Computed values

## glassy InGaZnO4, O atom (neighbours Ga at 1.86 Å (which has 4 O), Zn at 1.97 Å (4 O), In at 2.10 Å (4 O); 3.23 Å from the defect) at an O vacancy (charge +1; the missing O was bonded to 2 In and 1 Ga; nearest metals In at 2.1 Å, In at 2.2 Å, Ga at 3.0 Å, In at 3.2 Å and Ga at 3.5 Å)
HSE06 on r2SCAN geometries results
remark: not checked against measurements; a learned potential made the glass; it may ionize in a larger cell; this form is never the stable one in HSE06
isotropic component of the ¹⁷O hyperfine tensor: -42.0 MHz
smallest-magnitude ¹⁷O A-tensor principal component: -31.8 MHz
¹⁷O HFC tensor principal value of intermediate magnitude: -32.0 MHz
¹⁷O hyperfine coupling A_zz (largest-magnitude principal value): -62.2 MHz

## glassy Ga2O3, O atom (neighbours Ga at 1.93 Å (which has 5 O), Ga at 1.97 Å (4 O), Ga at 1.99 Å (5 O); 2.79 Å from the defect) at an O vacancy (charge +1; the missing O was bonded to 3 Ga; nearest metals Ga at 1.7 Å, Ga at 1.9 Å, Ga at 2.5 Å, Ga at 3.0 Å and Ga at 3.5 Å)
r²SCAN results
remark: not checked against measurements; a learned potential made the glass; this form is never the stable one in HSE06
isotropic component of the ¹⁷O hyperfine tensor: -47.5 MHz
smallest-magnitude ¹⁷O A-tensor principal component: -36.6 MHz
¹⁷O HFC tensor principal value of intermediate magnitude: -36.9 MHz
¹⁷O hyperfine coupling A_zz (largest-magnitude principal value): -69.0 MHz

## amorphous Ga-Zn oxide (Ga:Zn = 1:2), O atom (neighbours Ga at 1.87 Å (which has 3 O), Zn at 1.94 Å (4 O), Zn at 1.95 Å (3 O); 2.6 Å from the defect) at an O vacancy holding one H (charge 0; as H on metal; the missing O was bonded to 2 Ga and 1 Zn; nearest metals Zn at 1.9 Å, Ga at 2.0 Å, Ga at 2.0 Å, Zn at 2.5 Å and Ga at 3.3 Å)
HSE06 on r2SCAN geometries results
remark: not checked against measurements; a learned potential made the glass; it may ionize in a larger cell; this form is never the stable one in HSE06
isotropic component of the ¹⁷O hyperfine tensor: -44.0 MHz
smallest-magnitude ¹⁷O A-tensor principal component: -32.6 MHz
¹⁷O HFC tensor principal value of intermediate magnitude: -33.1 MHz
¹⁷O hyperfine coupling A_zz (largest-magnitude principal value): -66.2 MHz

## amorphous In-Ga-O with In:Ga = 3:1, O atom (neighbours In at 2.09 Å (which has 4 O), In at 2.10 Å (5 O), In at 2.27 Å (6 O), In at 2.52 Å (6 O); 2.82 Å from the defect) at an O vacancy (charge +1; the missing O was bonded to 4 In; nearest metals In at 2.0 Å, In at 2.3 Å, In at 2.6 Å, In at 3.4 Å and In at 3.9 Å)
LAK on r2SCAN geometries results
remark: not checked against measurements; a learned potential made the glass; it may ionize in a larger cell; this form is never the stable one in HSE06
isotropic component of the ¹⁷O hyperfine tensor: -53.2 MHz
smallest-magnitude ¹⁷O A-tensor principal component: -44.5 MHz
¹⁷O HFC tensor principal value of intermediate magnitude: -44.7 MHz
¹⁷O hyperfine coupling A_zz (largest-magnitude principal value): -70.3 MHz

## amorphous multicomponent oxide with In, Ga and Zn cations in a mole ratio of 1:1:4, O atom (neighbours Zn at 1.95 Å (which has 3 O), Zn at 1.95 Å (4 O), Zn at 1.96 Å (4 O), Zn at 2.18 Å (5 O); 3.51 Å from the defect) at an O vacancy (charge +1; the missing O was bonded to 4 Zn; nearest metals Zn at 2.0 Å, Zn at 2.1 Å, Zn at 2.2 Å, Zn at 3.2 Å and Zn at 3.3 Å)
HSE06 on r2SCAN geometries results
remark: not checked against measurements; a learned potential made the glass; this form is never the stable one in HSE06
isotropic component of the ¹⁷O hyperfine tensor: -39.3 MHz
smallest-magnitude ¹⁷O A-tensor principal component: -31.2 MHz
¹⁷O HFC tensor principal value of intermediate magnitude: -31.5 MHz
¹⁷O hyperfine coupling A_zz (largest-magnitude principal value): -55.3 MHz

## amorphous In-Ga-Zn oxide (In:Ga:Zn = 2:1:3), O atom (neighbours Zn at 1.92 Å (which has 4 O), Zn at 1.93 Å (4 O), Zn at 1.94 Å (3 O), Zn at 2.11 Å (5 O); 5.51 Å from the defect) at an O vacancy (charge +1; the missing O was bonded to 3 In and 1 Zn; nearest metals In at 2.3 Å, In at 2.4 Å, Zn at 2.5 Å, In at 2.8 Å and Ga at 3.0 Å)
r²SCAN results
remark: not checked against measurements; a learned potential made the glass; this form is never the stable one in HSE06
isotropic component of the ¹⁷O hyperfine tensor: -35.1 MHz
smallest-magnitude ¹⁷O A-tensor principal component: -24.6 MHz
¹⁷O HFC tensor principal value of intermediate magnitude: -24.7 MHz
¹⁷O hyperfine coupling A_zz (largest-magnitude principal value): -56.0 MHz

## amorphous In-Ga-Zn oxide (In:Ga:Zn = 2:3:1), O atom (neighbours Zn at 1.98 Å (which has 4 O), In at 2.01 Å (3 O), In at 2.11 Å (5 O); 3.01 Å from the defect) at an O vacancy (charge +1; the missing O was bonded to 3 In; nearest metals In at 1.7 Å, In at 2.2 Å, In at 2.3 Å, Ga at 3.1 Å and Zn at 3.4 Å)
HSE06 on r2SCAN geometries results
remark: not checked against measurements; a learned potential made the glass; this form is never the stable one in HSE06
isotropic component of the ¹⁷O hyperfine tensor: -42.8 MHz
smallest-magnitude ¹⁷O A-tensor principal component: -34.4 MHz
¹⁷O HFC tensor principal value of intermediate magnitude: -34.8 MHz
¹⁷O hyperfine coupling A_zz (largest-magnitude principal value): -59.2 MHz

## amorphous In-Zn oxide (In:Zn = 1:2), O atom (neighbours Zn at 1.92 Å (which has 4 O), Zn at 1.99 Å (4 O), Zn at 2.11 Å (4 O), In at 2.12 Å (4 O); 2.94 Å from the defect) at an O vacancy (charge +1; the missing O was bonded to 1 In and 3 Zn; nearest metals In at 2.2 Å, Zn at 2.4 Å, Zn at 2.5 Å, Zn at 2.6 Å and Zn at 3.3 Å)
r²SCAN results
remark: not checked against measurements; a learned potential made the glass; the structure isn't a minimum in HSE06; it may ionize in a larger cell; this form is never the stable one in HSE06
isotropic component of the ¹⁷O hyperfine tensor: -60.2 MHz
smallest-magnitude ¹⁷O A-tensor principal component: -45.7 MHz
¹⁷O HFC tensor principal value of intermediate magnitude: -46.0 MHz
¹⁷O hyperfine coupling A_zz (largest-magnitude principal value): -89.0 MHz

## amorphous In-Ga-Zn oxide (In:Ga:Zn = 5:1:6), O atom (neighbours In at 2.07 Å (which has 3 O), Zn at 2.08 Å (4 O), Zn at 2.12 Å (4 O), In at 2.22 Å (6 O); 3.11 Å from the defect) at an O vacancy (charge +1; the missing O was bonded to 1 In and 3 Zn; nearest metals In at 1.6 Å, Zn at 2.0 Å, Zn at 2.2 Å, Zn at 2.6 Å and Zn at 3.0 Å)
LAK on r2SCAN geometries results
remark: not checked against measurements; a learned potential made the glass; this form is never the stable one in HSE06
isotropic component of the ¹⁷O hyperfine tensor: -50.3 MHz
smallest-magnitude ¹⁷O A-tensor principal component: -34.7 MHz
¹⁷O HFC tensor principal value of intermediate magnitude: -35.3 MHz
¹⁷O hyperfine coupling A_zz (largest-magnitude principal value): -81.0 MHz

## amorphous multicomponent oxide with In, Ga and Zn cations in a mole ratio of 1:4:1, O atom (neighbours Ga at 1.87 Å (which has 4 O), In at 2.11 Å (3 O), In at 2.17 Å (5 O); 3.24 Å from the defect) at an O vacancy (charge +1; the missing O was bonded to 1 In and 2 Ga; nearest metals In at 1.6 Å, Ga at 2.6 Å, Ga at 3.1 Å, Zn at 3.3 Å and Ga at 3.4 Å)
r²SCAN results
remark: not checked against measurements; a learned potential made the glass; this form is never the stable one in HSE06
isotropic component of the ¹⁷O hyperfine tensor: -60.3 MHz
smallest-magnitude ¹⁷O A-tensor principal component: -52.0 MHz
¹⁷O HFC tensor principal value of intermediate magnitude: -52.5 MHz
¹⁷O hyperfine coupling A_zz (largest-magnitude principal value): -76.5 MHz

## amorphous multicomponent oxide with In, Ga and Zn cations in a mole ratio of 1:1:2, O atom (neighbours Ga at 1.87 Å (which has 3 O), Zn at 1.97 Å (4 O), In at 2.16 Å (5 O), Zn at 2.32 Å (5 O); 3.04 Å from the defect) at an O vacancy (charge +1; the missing O was bonded to 2 Ga and 1 Zn; nearest metals Ga at 1.6 Å, Ga at 2.0 Å, Zn at 2.3 Å, Zn at 3.5 Å and Ga at 3.6 Å)
LAK on r2SCAN geometries results
remark: not checked against measurements; a learned potential made the glass; this form is never the stable one in HSE06
isotropic component of the ¹⁷O hyperfine tensor: -42.1 MHz
smallest-magnitude ¹⁷O A-tensor principal component: -29.3 MHz
¹⁷O HFC tensor principal value of intermediate magnitude: -29.6 MHz
¹⁷O hyperfine coupling A_zz (largest-magnitude principal value): -67.4 MHz

## amorphous In-Ga oxide (In:Ga = 1:1), O atom (neighbours Ga at 2.10 Å (which has 4 O), In at 2.13 Å (6 O), In at 2.28 Å (5 O), In at 2.29 Å (7 O); 3.08 Å from the defect) at an O vacancy (charge +1; the missing O was bonded to 1 In and 2 Ga; nearest metals Ga at 1.7 Å, Ga at 1.7 Å, In at 2.6 Å, In at 3.6 Å and In at 3.9 Å)
LAK on r2SCAN geometries results
remark: not checked against measurements; a learned potential made the glass; this form is never the stable one in HSE06
isotropic component of the ¹⁷O hyperfine tensor: -43.1 MHz
smallest-magnitude ¹⁷O A-tensor principal component: -33.4 MHz
¹⁷O HFC tensor principal value of intermediate magnitude: -33.5 MHz
¹⁷O hyperfine coupling A_zz (largest-magnitude principal value): -62.6 MHz